Calculated properties

Within HSE06, the silicon atom jump along Si(0)-Si(III)-O at the interface between Si(001) and SiO2 (model A, entry 1, with Si-Si distance 2.39 Å and Si-O-Si angle 118°) under an applied strain of +3.2% is found to have a formation energy relative to the atom in crystalline Si of 2.82 eV, an energy change in the hop of 1.65 eV and a migration barrier of 1.80 eV.